Calculated properties

compound & space group & system & method & defect formation energy [eV] \\
\hline
Cu2 Ru3 Ta1 Ti4 & Cm, monoclinic & neutral copper-site vacancy (14-fold site), 30-atom supercell, elemental reference states & PBEsol & 0.91 \\